DFT results

Compound	Space group	Case	Theory	Result
orthorhombic MgGeN2	Pna21	partner: Ag(111), face: (1 0 0)	r²SCAN+rVV10	work of adhesion to Ag(111) by r2SCAN+rVV10 1.48 J/m²; wetting ratio with Ag(111) by r2SCAN+rVV10 0.63; energy of the interface with Ag(111) by r2SCAN+rVV10 1.72 J/m²
olivine-type Ca2SnS4	-	partner: Ag(111)	r²SCAN+rVV10	work of adhesion to Ag(111) by r2SCAN+rVV10 0.66 J/m²
Al2 C9 O1 Si8	Pmc21	-	r²SCAN+rVV10	work of adhesion to Ag(111) by r2SCAN+rVV10 1.15 J/m²
rhombohedral barium carbodiimide	-	-	r²SCAN+rVV10	work of adhesion to Ag(111) by r2SCAN+rVV10 0.64 J/m²; energy of the interface with Ag(111) by r2SCAN+rVV10 0.84 J/m²; wetting ratio with Ag(111) by r2SCAN+rVV10 0.27
Cu1 F1 S1 Sr1	P4/nmm	partner: Ag(111), face: (0 0 1)	r²SCAN+rVV10	work of adhesion to Ag(111) by r2SCAN+rVV10 1.45 J/m²; wetting ratio with Ag(111) by r2SCAN+rVV10 0.62; energy of the interface with Ag(111) by r2SCAN+rVV10 0.93 J/m²
SrAlGeN3	P21	partner: Ag(111), face: (2 0 -1)	r²SCAN+rVV10	work of adhesion to Ag(111) by r2SCAN+rVV10 1.24 J/m²; wetting ratio with Ag(111) by r2SCAN+rVV10 0.53; energy of the interface with Ag(111) by r2SCAN+rVV10 1.71 J/m²